crystal; space group; system; theory; remark; result
SnSiSe4; I-4; -; r²SCAN; -; bulk modulus 18 GPa
Ag2In2Te3S; C2; -; HSE06+D3; -; theoretical E_gap 1.2 eV
orthorhombic Ir5Y6; No. 71; -; r²SCAN; -; "D_calc 10.05 g/cm^3; formation energy with respect to competing phases 182 meV atom⁻¹; crystal binding energy relative to isolated atoms 6.16 eV atom⁻¹; DOS at E_F 0.51 per eV per atom"
CaPbAl4O8; Imm2; (010) surface; r²SCAN; -; surface energy σ 1.4 J m⁻²
tetragonal CdCu2SiSe4; No. 121; non-spin-polarized; r²SCAN; -; "D_calc 5.41 g/cm^3; crystal binding energy relative to isolated atoms 3.43 eV atom⁻¹"
LaCO; C2/m; (11-1) surface; r²SCAN; -; ionisation energy 5.5 eV
Pb3SnTe4; P4/mmm; (111) surface; r2SCAN+rVV10; -; surface energy σ 0.4 J m⁻²
rhombohedral DyNaS2; No. 166; -; DD-r2SCANH; 4f levels left out; theoretical E_gap 3.8 eV
orthorhombic ScFeLi2O4; No. 74; -; r2SCAN+U; -; bulk modulus 128 GPa
orthorhombic Y2AsS; No. 62; -; r²SCAN; -; "G 49 GPa; modulus of elasticity in tension 123 GPa"
CsCl-type AgLa; -; (110) slab; r²SCAN; -; surface energy σ 0.8 J m⁻²
monoclinic TiGa4O8; No. 12; neutral oxygen vacancy defect (Vac_O), O-rich chemical potentials; HSE; -; E_form 4.0 eV